- SrIrPdGaSn [P4/nmm]: r²SCAN field gradient Vzz (Ir) 4.71 ×10²¹ V/m², field gradient's asymmetry (Ir) 0.00
- Sc4IrSb [P21/m]: r²SCAN field gradient Vzz (Ir) -14.7 ×10²¹ V/m², field gradient's asymmetry (Ir) 0.53, quadrupole coupling size (Ir) 290 MHz, highest NQR line (Ir) 152 MHz